Computed values

## TiPt₂Se₄Te₂ (P3̄m1, No. 164)
r²SCAN+rVV10 results
electronic density of states near the Fermi level (within about 0.2 eV): 0.295 states/eV per atom
degree of spin polarisation around E_F: 62.81 %
maximum site-projected spin moment: 0.266 μB

## VAu₄ (I4/mmm, No. 139), -1.5% (001) biaxial strain
optB88-vdW results
electronic density of states near the Fermi level (within about 0.2 eV): 0.633 states/eV per atom

## TaGeSi (Cmmm, No. 65)
PBEsol results
electronic density of states near the Fermi level (within about 0.2 eV): 0.281 states/eV per atom
free-carrier plasma energy averaged over all directions: 5.572 eV
direction-averaged ρλ: 13.37 10⁻¹⁶ Ω m²

## Zr₄NiSi (I422, No. 97)
r²SCAN+rVV10 results
electronic density of states near the Fermi level (within about 0.2 eV): 1.049 states/eV per atom

## Nb2VAu (P4/mmm)
mBEEF results
electronic density of states near the Fermi level (within about 0.2 eV): 0.857 states/eV per atom
mean Fermi speed: 3.953 10⁵ m/s

## GeSi₆C (P3m1, No. 156), +1% (0001) biaxial strain
HSE06 results
electronic density of states near the Fermi level (within about 0.2 eV): 0.029 states/eV per atom
strain energy: 2.590 meV atom⁻¹
half-trace of the in-plane stress tensor (compression negative): 2.286 GPa

## Ga₃Al₂N₄P (R3m, No. 160), +1% (101̄0) biaxial strain
r²SCAN+D3(BJ) results
electronic density of states near the Fermi level (within about 0.2 eV): 0.064 states/eV per atom
strain energy: 2.458 meV atom⁻¹
half-trace of the in-plane stress tensor (compression negative): 3.300 GPa

## LaScZn₄ (P6/mmm, No. 191)
SOGGA11 results
electronic density of states near the Fermi level (within about 0.2 eV): 0.821 states/eV per atom

## TiBiS₂ (P6̄m2, No. 187), constrained to the TiBiSe₂ lattice
HSE06 results
electronic density of states near the Fermi level (within about 0.2 eV): 0.137 states/eV per atom
degree of spin polarisation around E_F: 13.63 %
maximum site-projected spin moment: 0.820 μB

## MgAu₂Sn (P4/mmm, No. 123)
PBEsol+SOC results
electronic density of states near the Fermi level (within about 0.2 eV): 0.337 states/eV per atom

## ZrMoNi2Ge4 (P4mm)
PBEsol+SOC results
electronic density of states near the Fermi level (within about 0.2 eV): 0.704 states/eV per atom
maximum site-projected spin moment: 0.070 μB
maximum magnitude of the site-projected orbital moment: 0.008 μB

## PtAlO₄ (Cmmm, No. 65)
MS0 results
electronic density of states near the Fermi level (within about 0.2 eV): 0.431 states/eV per atom

## Rh₂NiIn₄ (I4/mmm, No. 139)
r²SCAN results
electronic density of states near the Fermi level (within about 0.2 eV): 0.503 states/eV per atom

## C40 vanadium disilicide (P6₂22, No. 180), +0.75% [112̄0]/[11̄00] shear strain
LDA results
electronic density of states near the Fermi level (within about 0.2 eV): 0.585 states/eV per atom
strain energy: 0.364 meV atom⁻¹
shear stress: 1.272 GPa

## Ti₄AgC₂Sb (P6̄m2, No. 187)
LAK results
electronic density of states near the Fermi level (within about 0.2 eV): 0.518 states/eV per atom

## BaZnGe3 (I4mm)
r²SCAN results
electronic density of states near the Fermi level (within about 0.2 eV): 0.284 states/eV per atom
free-carrier plasma energy averaged over all directions: 5.988 eV
ab-plane unscreened plasma frequency: 7.203 eV
direction-averaged ρλ: 15.06 10⁻¹⁶ Ω m²
in-plane ρλ product: 10.71 10⁻¹⁶ Ω m²

## Hf₂PdAg (Fm3̄m, No. 225)
optB86b-vdW results
electronic density of states near the Fermi level (within about 0.2 eV): 1.102 states/eV per atom
mean Fermi speed: 3.770 10⁵ m/s

## 1T-zirconium(IV) telluride (P3̄m1, No. 164), uniaxial strain ε = +2% along [112̄0]
HSEsol results
electronic density of states near the Fermi level (within about 0.2 eV): 0.132 states/eV per atom

## FeCo₂PdN (P4/mmm, No. 123), +2.25% [110]/[001] shear strain
optB86b-vdW results
electronic density of states near the Fermi level (within about 0.2 eV): 0.948 states/eV per atom
degree of spin polarisation around E_F: -60.40 %
maximum site-projected spin moment: 2.644 μB
strain energy: 1.403 meV atom⁻¹
shear stress: 1.824 GPa

## ScPdAg (I4mm, No. 107), constrained to the ScAuAg lattice
PBEsol results
electronic density of states near the Fermi level (within about 0.2 eV): 0.608 states/eV per atom
mean Fermi speed: 4.220 10⁵ m/s
free-carrier plasma energy averaged over all directions: 4.437 eV
ab-plane unscreened plasma frequency: 4.360 eV
ħω_p,c: 4.586 eV
direction-averaged ρλ: 12.45 10⁻¹⁶ Ω m²

## Zr₂Co₂Ag (Immm, No. 71)
r²SCAN results
remark: doubtful: the cells may be in different spin or electronic states, so their differences needn't come from the stated change
electronic density of states near the Fermi level (within about 0.2 eV): 0.560 states/eV per atom

## LaSc2Ga3 (P4/mmm), +1.6% biaxial strain in the (001) plane
r²SCAN results
electronic density of states near the Fermi level (within about 0.2 eV): 0.472 states/eV per atom
strain energy: 3.545 meV atom⁻¹
half-trace of the in-plane stress tensor (compression negative): 1.583 GPa

## BaAsF (Cmcm, No. 63)
r²SCAN+SOC results
remark: doubtful
electronic density of states near the Fermi level (within about 0.2 eV): 0.163 states/eV per atom

## Ba3InO (Pm-3m), +1% biaxial strain in the (001) plane
rev-vdW-DF2 results
electronic density of states near the Fermi level (within about 0.2 eV): 0.975 states/eV per atom

## Ba2Ir2CoRhB4 (C222)
rev-vdW-DF2 results
electronic density of states near the Fermi level (within about 0.2 eV): 0.272 states/eV per atom

## TiV₂Ru (Immm, No. 71)
AM05 results
electronic density of states near the Fermi level (within about 0.2 eV): 0.654 states/eV per atom
mean Fermi speed: 4.395 10⁵ m/s

## dihafnium silicide (Hf₂Si) (I4/mcm, No. 140)
LDA results
electronic density of states near the Fermi level (within about 0.2 eV): 0.410 states/eV per atom

## Sc₃HfSn₂N₂ (P3m1, No. 156)
PBEsol results
electronic density of states near the Fermi level (within about 0.2 eV): 0.354 states/eV per atom
Hill-averaged shear modulus G_H: 82.97 GPa
modulus of elasticity (Hill average): 204.5 GPa
C11: 238.0 GPa
C12: 68.69 GPa
C13: 73.27 GPa

## TaNb₂Ge₆ (C222, No. 21)
LDA results
electronic density of states near the Fermi level (within about 0.2 eV): 0.396 states/eV per atom

## VWCuPt (Pmmm)
PBEsol results
electronic density of states near the Fermi level (within about 0.2 eV): 0.993 states/eV per atom
mean Fermi speed: 3.510 10⁵ m/s
Hill-averaged shear modulus G_H: 89.87 GPa
modulus of elasticity (Hill average): 241.4 GPa
free-carrier plasma energy averaged over all directions: 5.627 eV
direction-averaged ρλ: 6.434 10⁻¹⁶ Ω m²

## GeSiC (Imm2, No. 44), uniaxial strain ε = +1.5% along [100]
WC results
electronic density of states near the Fermi level (within about 0.2 eV): 0.072 states/eV per atom

## Sc₂HfIn₃ (P4/mmm, No. 123)
LDA results
electronic density of states near the Fermi level (within about 0.2 eV): 0.938 states/eV per atom